DFT results

According to r²SCAN, tetragonal Hf2MoZn [P4/mmm] has a volume per atom of 17.9 Å³/atom.